First-principles data

We ran PBEsol on HSE06 geometries on a C-on-Al substitution adjacent to a Ca-on-Al substitution in α-alumina (charge +1, spin 1/2, about C1 symmetry, nucleus: Al with 6 O at 1.84 to 1.97 Å, 3.85 Å from the atom with the most spin) (remark: a lower, rearranged state exists; the isotropic part lacks core polarization) and found that its a_iso(²⁷Al) is 10.1 MHz and its b(²⁷Al) = (A_∥ − A_iso)/2 is 3.75 MHz.
When a Zn-on-Al substitution adjacent to H in an interstitial position in wurtzite aluminum nitride (charge +1, spin 1/2, about Cs symmetry, nucleus: Al with 4 N at 1.88 to 1.90 Å, 4.94 Å from the atom with the most spin, mean of 2 alike) is calculated with PBEsol on HSE06 geometries (remark: rough, as it's sensitive to the k-mesh; the isotropic part lacks core polarization), the a_iso(²⁷Al) is -3.40 MHz and the b(²⁷Al) = (A_∥ − A_iso)/2 is 1.82 MHz.